Simulation summary

1. ordered Rb0.5K0.25Na0.25I (P2/m): r²SCAN+rVV10 nearest-neighbour bond length d(Na–I) 3.32 angstrom, nearest-neighbour bond length d(K–I) 3.45 angstrom, nearest-neighbour bond length d(Rb–I) 3.57 angstrom
2. PuC10O2N2H10Cl4 (P-1): r²SCAN+rVV10 nearest-neighbour bond length d(N–H) 1.02 angstrom, nearest-neighbour bond length d(H–C) 1.08 angstrom, closest C–C contact distance 1.38 angstrom, nearest-neighbour bond length d(Pu–O) 1.74 angstrom, nearest-neighbour bond length d(H–Cl) 2.43 angstrom